DFT results

compound & space group & theory & result \\
\hline
Ta$_7$V$_6$ & R-3m & r²SCAN & zz component of the V electric-field-gradient tensor in its principal axis system 2.53 ×10²¹ V/m²; EFG asymmetry (V) 0.23; modulus of the vanadium nuclear quadrupole coupling e²Qq/h 3.18 MHz; highest-frequency V NQR line 0.678 MHz \\
TlCoCl3 & P63/mmc & r2SCAN+U & zz component of the Tl electric-field-gradient tensor in its principal axis system 4.85 ×10²¹ V/m²; EFG asymmetry (Tl) 0.00; zz component of the Co electric-field-gradient tensor in its principal axis system 8.60 ×10²¹ V/m²; EFG asymmetry (Co) 0.00; modulus of the cobalt nuclear quadrupole coupling e²Qq/h 87.3 MHz; highest-frequency Co NQR line 18.7 MHz \\
As$_2$GePd$_8$ & C2/m & r²SCAN & zz component of the Ge electric-field-gradient tensor in its principal axis system 6.40 ×10²¹ V/m²; EFG asymmetry (Ge) 0.45; modulus of the germanium nuclear quadrupole coupling e²Qq/h 30.3 MHz; highest-frequency Ge NQR line 4.97 MHz; zz component of the As electric-field-gradient tensor in its principal axis system 3.23 ×10²¹ V/m²; EFG asymmetry (As) 0.82 \\
F$_6$Fr$_2$Nb & C2/m & r²SCAN & zz component of the Fr electric-field-gradient tensor in its principal axis system -4.13 ×10²¹ V/m²; EFG asymmetry (Fr) 0.60; zz component of the Nb electric-field-gradient tensor in its principal axis system 13.6 ×10²¹ V/m²; EFG asymmetry (Nb) 0.57; modulus of the niobium nuclear quadrupole coupling e²Qq/h 105 MHz; highest-frequency Nb NQR line 17.0 MHz \\
As$_2$FeHf$_3$Sc$_3$ & P-62m & r²SCAN & zz component of the Sc electric-field-gradient tensor in its principal axis system -3.65 ×10²¹ V/m²; EFG asymmetry (Sc) 0.20; modulus of the scandium nuclear quadrupole coupling e²Qq/h 19.4 MHz; highest-frequency Sc NQR line 4.14 MHz; zz component of the Hf electric-field-gradient tensor in its principal axis system 8.39 ×10²¹ V/m²; EFG asymmetry (Hf) 0.25 \\
Au$_2$Ca$_2$GaIn$_3$ & Cm & r²SCAN & zz component of the Ga electric-field-gradient tensor in its principal axis system 3.82 ×10²¹ V/m²; EFG asymmetry (Ga) 0.05; modulus of the gallium nuclear quadrupole coupling e²Qq/h 15.8 MHz; highest-frequency Ga NQR line 7.91 MHz \\
Li2Fe2Mo3O12 & Pbcn & r2SCAN+U & zz component of the Li electric-field-gradient tensor in its principal axis system -0.135 ×10²¹ V/m²; EFG asymmetry (Li) 0.98; modulus of the lithium nuclear quadrupole coupling e²Qq/h 0.131 MHz; highest-frequency Li NQR line 0.075 MHz; zz component of the Fe electric-field-gradient tensor in its principal axis system 17.8 ×10²¹ V/m²; EFG asymmetry (Fe) 0.11 \\
CsPbTaO4 & P21/m & r2SCAN+rVV10 & zz component of the Cs electric-field-gradient tensor in its principal axis system -9.61 ×10²¹ V/m²; EFG asymmetry (Cs) 0.70; modulus of the cesium nuclear quadrupole coupling e²Qq/h 0.797 MHz; highest-frequency Cs NQR line 0.162 MHz; zz component of the Pb electric-field-gradient tensor in its principal axis system -31.9 ×10²¹ V/m²; EFG asymmetry (Pb) 0.39 \\